1. Co₂PtNiSi₄ (No. 6), ε_biax = -1% in the (001) plane: GFN1-xTB (tight binding) (remark: doubtful: it relaxed to a cell whose proportions differ from the given one's by over 8%) strain energy per atom 1.177 meV per atom, average in-plane stress (tensile positive) -1.865 GPa
2. ordered Sc₀.₅In₀.₅N (No. 166), uniaxial strain ε = -1.5% along [0001]: DFT (r2SCAN) strain energy per atom 2.893 meV per atom, applied uniaxial stress (σ > 0 for tension) -5.116 GPa
3. HfTi₅N₆ (No. 2), ε_biax = -1.2% in the (100) plane: GFN1-xTB (tight binding) strain energy per atom 2.879 meV per atom, average in-plane stress (tensile positive) -5.319 GPa
4. alpha2-trititanium aluminide, strained +2.4% in shear between [0001] and [11̄00]: r²SCAN+rVV10 strain energy per atom 1.995 meV per atom, shear stress τ 1.624 GPa